Computed values

[HSE06 hybrid DFT] HfO2/nitrided-SiO2 gate stack on Si(001), O atom (bonded to 2 Si at 1.62 to 1.71 Å with an angle of 148°; 1.7 Å from the defect's centre; at the Si/SiO2 interface at the channel's lower face) at a Si dangling bond (backed by two Si and one O) (charge -1; at the Si/SiO2 interface at the channel's lower face) in a stack (remark: one small model of the interface): intrinsic-atomic-orbital (IAO) charge of O (ground state) = -0.88 e
[HSE06 hybrid DFT] (110)Si/SiO2 structure (model no. 2), O atom (bonded to 1 H at 0.96 Å and 1 Si at 1.60 Å with an angle of 127°; 3.5 Å into the amorphous SiO2 from the interface) in a stack (remark: one small model of the interface): intrinsic-atomic-orbital (IAO) charge of O (ground state) = -0.85 e